Computed values

Q: What does GGA-PBEsol give for substitutional Sb on the Sn site (Sb$_{\mathrm{Sn}}$) (site 2 of 3) in ordered Sn$_{0.3}$Ge$_{0.4}$Si$_{0.3}$ (space group Imm2, No. 44) (1 in every 9 substituted)?
A: The substitution energy E$_{sub}$ is 0.69 eV.